First-principles data

formula	system	theory	remark	infrared band strength per cell for out-of-plane polarisation [km/mol]
β-Si3N4(0001) with 6.0 NH2 and 6.0 NH per nm²	band of the Si-N stretch of NH bonded to Hf and Si (one mode per cell) at the reacting site after the step N-H* + Hf(NMe2)4 → N-Hf(NMe2)3* + HNMe2, 1.5 nm² cell	r2SCAN+rVV10	not checked against measurements; the product may have lower forms	100
hydroxylated (101) face of α-cristobalite SiO2 with 4.9 OH nm⁻² present as single silanols	band of the Hf-H stretch of HfH bonded to two Cl and two O (one mode per cell) at the reacting site after the step O-HfCl3* + H2 → O-HfHCl2* + HCl (earlier: HfCl4 binds at O-H and loses Cl as HCl), 1.6 nm² per periodic cell	PBEsol	not checked against measurements; the product may have lower forms	9.2
Si(001)-(2×1) surface terminated with hydrogen except at the reaction site	band of the antisymmetric deformation of SiH3 bonded to Si (2 modes per cell) at the reacting site after the step SiH3CH3(g) → SiH3* + CH3* (at the two atoms of one dimer (bare Si and bare Si)), 2.4 nm² per periodic cell	r2SCAN+rVV10	not checked against measurements; the product may have lower forms	2.2
amorphous InGaZnO4 with 6.9 OH/nm²	band of the bend of OH bonded to Ga (mixed with the bend of OH bonded to two Zn; one mode per cell) at the reacting site after the step O-H* + O-ZnEt* → (O)2Zn* + C2H6 (earlier: ZnEt2 binds at O-H and loses Et as C2H6), 1.2 nm² per periodic cell	rev-vdW-DF2	not checked against measurements; one small patch, and a learned potential made the glass; the product may have lower forms	5.7
bare Ru(0001)	band of the C-H stretch of CH3 bonded to N (the 4th highest in wavenumber of 7 such; 5 modes per cell) at the reacting site after the step Ta(NMe2)5 → Ta(NMe2)4* + NMe2*, 1.0 nm² cell	r2SCAN+rVV10	not checked against measurements; the product may have lower forms	67
clean Mo(110) surface	band of the rock of CH3 bonded to N (the highest in wavenumber of 4 such; one mode per cell) at the reacting site after the step SiMe3(NMe2) → SiMe3* + NMe2*, 1.1 nm² per periodic cell	PBEsol	not checked against measurements; the product may have lower forms	3.6